Calculated properties

## Sb2O3 (diantimony trioxide) (space group No. 12)
r²SCAN+rVV10 results
effective mass of holes in the b direction: 0.44 m0
hole mass 26° off [101]: 1.8 m0
hole mass 21° off [10−1]: 7.4 m0

## KAcSeS (space group No. 160)
r²SCAN+rVV10 results
V_zz(Se): 0.89 ×10²¹ V/m²
asymmetry parameter η of the Se EFG tensor: 0.00
V_zz(S): -0.032 ×10²¹ V/m²
asymmetry parameter η of the S EFG tensor: 0.00
size of the S NMR quadrupolar coupling C_Q: 0.053 MHz
highest NQR transition frequency for S: 0.027 MHz

## Sc2Se3 (scandium(III) selenide) (space group No. 12)
r²SCAN results
number of electrons in occupied 3d states per Sc atom: 1.6
number of electrons in occupied 4p states per Se atom: 4.7
VBM-referenced center of mass of the occupied Se 4p partial DOS: -2.36 eV

## MgCd3O4 (space group No. 215)
r²SCAN results
highest NQR transition frequency for O: 0.339 MHz

## Ba2AuZrTe5 (space group No. 36)
r²SCAN+rVV10 results
heat of formation: -1.26 eV atom⁻¹

## NaGdPo2 (space group No. 166), Gd-155 Mossbauer data
r²SCAN+rVV10 results
δ(Gd) relative to the SmPd3 source: 0.54 mm/s
Mössbauer quadrupole coupling of gadolinium: -0.17 mm/s
V_zz(Gd): -0.38 ×10²¹ V/m²
asymmetry parameter η of the Gd EFG tensor: 0.17

## Tl2CuAsO4 (space group P21/c)
r²SCAN results
E_above_hull: 19 meV per atom
E_coh: 3.86 eV atom⁻¹
calculated density: 7.32 g/cm3
ΔE_f with SOC: -1.036 eV atom⁻¹

## K2Zn3(SeO3)4 (space group No. 15)
r²SCAN results
number of electrons in occupied 2p states per O atom: 5.0
VBM-referenced center of mass of the occupied O 2p partial DOS: -2.62 eV

## In12Sn6Bi (space group No. 166)
r²SCAN results
average In Bader charge: 0.12 e
average Sn Bader charge: -0.17 e
average Bi Bader charge: -0.38 e

## K5BaNbP4 (space group Cc)
r²SCAN+rVV10 shifted to the HSE06 gap results
long-wavelength index of refraction: 2.44
optical dielectric constant: 5.95
real refractive index (589 nm): 3.10
long-wavelength refractive-index anisotropy: 0.076
birefringence at 589 nm: 0.205
direct absorption onset at α = 1 μm⁻¹: 1.98 eV

## Sr2Ni4Ga3Sn (space group No. 115)
r²SCAN results
V_zz(Sr): 1.17 ×10²¹ V/m²
asymmetry parameter η of the Sr EFG tensor: 0.25
size of the Sr NMR quadrupolar coupling C_Q: 8.59 MHz
highest NQR transition frequency for Sr: 1.43 MHz
V_zz(Sn): -10.4 ×10²¹ V/m²
asymmetry parameter η of the Sn EFG tensor: 0.00

## CsNaHfO3 (space group Cmcm)
r²SCAN results
c-axis hole effective mass: 0.84 m0
effective mass of holes in the b direction: 6.7 m0
hole eff. mass (a direction): 12 m0

## TaV2WMo5 (space group No. 36)
r²SCAN results
number of electrons in occupied 5d states per Ta atom: 4.0
Ta 5d-band center vs. E_F (occupied states): -2.18 eV
number of electrons in occupied 3d states per V atom: 3.9
V 3d-band center vs. E_F (occupied states): -1.61 eV
number of electrons in occupied 5d states per W atom: 4.9
W 5d-band center vs. E_F (occupied states): -2.55 eV

## CsHfPS5 (space group No. 2)
r²SCAN+rVV10 results
CBM effective mass: 1.60 m0

## Tl2Cd(CO3)2 (space group No. 166)
r²SCAN+rVV10 results
VB1–VB2 splitting: 0.05 eV

## Ba8As3PCl4 (space group R-3m)
r²SCAN+rVV10 results
number of electrons in occupied 5p states per Ba atom: 6.0
VBM-referenced center of mass of the occupied Ba 5p partial DOS: -12.87 eV
number of electrons in occupied 4s states per As atom: 1.8
VBM-referenced center of mass of the occupied As 4s partial DOS: -8.28 eV
number of electrons in occupied 4p states per As atom: 5.0
VBM-referenced center of mass of the occupied As 4p partial DOS: -0.36 eV

## ScHfFe4 (space group No. 216)
r²SCAN results
partial DOS of Sc 3d states at E_F per eV and Sc atom: 0.18
partial DOS of Hf 5d states at E_F per eV and Hf atom: 0.27
partial DOS of Fe 3d states at E_F per eV and Fe atom: 0.28

## V4Al3 (space group No. 139)
r²SCAN results
imaginary dielectric function ε_2 (interband only) at 0.5 eV: 41
imaginary dielectric function ε_2 (interband only) at 0.75 eV: 33
imaginary dielectric function ε_2 (interband only) at 1 eV: 29
imaginary dielectric function ε_2 (interband only) at 1.25 eV: 30
imaginary dielectric function ε_2 (interband only) at 1.5 eV: 32
imaginary dielectric function ε_2 (interband only) at 2 eV: 20

## Cu2S (space group Pnma)
r²SCAN results
heat of formation: -0.19 eV atom⁻¹
measured: Cu2S (P21/c): formation enthalpy = -19 kcal/mol (crystalline, from alpha sulfur)

## Ag5BiF8 (space group No. 119)
r²SCAN results
m_e* in the ab plane: 1.2 m0
effective mass of electrons along the crystallographic c axis: 3.8 m0

## ScPdAuGa (space group F-43m)
r²SCAN results
density of states at the Fermi level with spin-orbit coupling: 0.44 per eV per atom

## YPt5 (space group No. 65)
r²SCAN results
V_zz(Y): 1.78 ×10²¹ V/m²
asymmetry parameter η of the Y EFG tensor: 0.05

## CuAlTeSe (space group No. 24)
r²SCAN results
VBM-referenced center of mass of the occupied Te 5p partial DOS: -3.15 eV
number of electrons in occupied 4p states per Se atom: 4.7
VBM-referenced center of mass of the occupied Se 4p partial DOS: -3.87 eV

## Fr2NiF5 (space group No. 123)
r²SCAN+U results
CBM effective mass: 19.00 m0